Computed values

[PBEsol] fully passivated Si(100)-2×1 with one NH2 on each dimer atom along one side of the row and one H on each along the other, band of the twist of NH2 bonded to Hf and Si (one mode per cell) at the reacting site after the step N-H* + HfCl4 → N-HfCl3* + HCl, cell covering 1.2 square nanometres (remark: not checked against measurements; the product may have lower forms; rough, from few k-points): in-plane IR intensity per cell (x + y) = 6.8 km/mol
[PBEsol] β-Si3N4(0001) covered with NH2 (6.0 nm⁻²) and NH (6.0 nm⁻²), band of the antisymmetric Si-N stretch of NH bonded to two Si (one mode per cell) at the reacting site after the step N-H* + SiMe3(NMe2) → N-SiMe2(NMe2)* + CH4, cell covering 1.5 square nanometres (remark: not checked against measurements; the product may have lower forms; rough, from few k-points): in-plane IR intensity per cell (x + y) = 66 km/mol
[PBEsol] hydroxylated α-cristobalite SiO2(101) (single silanols, 4.9 OH/nm²), band of the C-C stretch of CH3 bonded to C (mixed with the rock of CH3 bonded to C; 2 modes per cell) at the reacting site after the step O-H* + Mo(NtBu)2(NMe2)2 → O-Mo(NtBu)2(NMe2)* + HNMe2, cell covering 1.6 square nanometres (remark: not checked against measurements; the product may have lower forms): IR band intensity per simulation cell (electric field along the surface normal) = 1.3 km/mol